| crystal | system | theory | remark | log10 of the upper limit to the total single-step unimolecular decomposition rate in s⁻¹ at 100 °C | log10 of the upper limit to the total single-step unimolecular decomposition rate in s⁻¹ at 200 °C | log10 of the upper limit to the total single-step unimolecular decomposition rate in s⁻¹ at 300 °C | log10 of the upper limit to the total single-step unimolecular decomposition rate in s⁻¹ at 400 °C | lower bound on the temperature at which the total one-step unimolecular decomposition rate reaches 0.01 s⁻¹ [°C] |
|---|---|---|---|---|---|---|---|---|
| gaseous Ni(CO)4 | 10 Pa in 100 Pa N2 | unimolecular rate theory on CCSD(T)//PBE0-D3(BJ) | the same calculation in ωB97M-V missed its lab check on main-group rates; the program warned about an electronic state | -0.1 | 2.6 | 4.2 | 5.1 | 55 |
| gaseous Al(EtCp) | 10 Pa in 100 Pa N2 | unimolecular rate theory on ωB97M-V//PBE0-D3(BJ) | this method missed its lab check on main-group rates | -23.2 | -14.4 | -8.8 | -4.8 | 505 |
| gaseous PtI2 | 10 Pa in 100 Pa N2 | unimolecular rate theory on CCSD(T)//PBE0-D3(BJ) | the same calculation in ωB97M-V missed its lab check on main-group rates; a large T1 diagnostic; the program warned about an electronic state; spin-orbit coupling is treated only roughly | -19.6 | -13.4 | -9.3 | -6.5 | 675 |
| gaseous WBr5 | 10 Pa in 100 Pa N2 | unimolecular rate theory on ωB97M(2)//PBE0-D3(BJ) | the same calculation in ωB97M-V missed its lab check on main-group rates; spin-orbit coupling is treated only roughly | -11.8 | -5.9 | -2.3 | 0.1 | 310 |